Simulation summary

| formula | symmetry | case | functional | remark | result |
|---|---|---|---|---|---|
| INbP | P6̄m2, no. 187 | - | PBE+D3(BJ) | - | density of states within about 0.2 eV of the Fermi level 0.606 states/eV per atom |
| GaAlO3 | R-3 | -0.8% biaxial strain in the (0001) plane | PET-MAD-S 1.6+D3(BJ) (machine-learned potential) | without LO-TO splitting | top optical phonon 737 cm-1 |